At the DFT (r2SCAN) level, Cr2IrO6 (P42/mnm, No. 136) shows a ΔEf of -1.79 eV atom⁻¹.
At the DFT (r2SCAN) level, Th2TiWN6 (Fm-3m) shows a ΔEf of -1.40 eV atom⁻¹.
According to r2SCAN+U+rVV10, V2O5 (Pnma, No. 62) has a ΔEf of -2.25 eV atom⁻¹. Measurements on V2O5 (Pmmn) find a formation enthalpy of -1600 kJ/mol (298 K).
According to DFT (r2SCAN), YMn2Co (R-3m, No. 166) has a ΔEf of -0.04 eV atom⁻¹.
According to r2SCAN+rVV10, Mg3NiSb (P21/m, No. 11) has a ΔEf of -0.20 eV atom⁻¹.
At the DFT (r2SCAN) level, Ta2N3 (Immm, No. 71) shows a ΔEf of -1.25 eV atom⁻¹.
According to r2SCAN+rVV10, VTe2 (Pnnm, No. 58) has a ΔEf of -0.53 eV atom⁻¹.
According to DFT (r2SCAN), Mg3Si4(BF4)6F16 (P-3, No. 147) has a ΔEf of -3.32 eV atom⁻¹.
At the rev-vdW-DF2 level, NiGaS2 (P-3m1) shows a ΔEf of -0.51 eV atom⁻¹.
At the DFT (r2SCAN) level, Cs2Cm2O5 (Imma) shows a ΔEf of -2.38 eV atom⁻¹.
According to DFT (r2SCAN), Li5(B2H7)2(BH4)3 (P21/c, No. 14) has a ΔEf of -0.29 eV atom⁻¹.
At the DFT (r2SCAN) level, Na4CaSI4 (I4/mmm, No. 139) shows a ΔEf of -1.59 eV atom⁻¹.